DFT results

## In2GaAlAs4 (Cm)
DFT (r2SCAN) results
mean interatomic distance between arsenic and its 4 nearest neighbouring atoms: 2.553 angstrom

## ZnSiAsP (I2_12_12_1), 1:1 superlattice
hybrid DFT (HSE06) results
mean interatomic distance between arsenic and its 4 nearest neighbouring atoms: 2.397 angstrom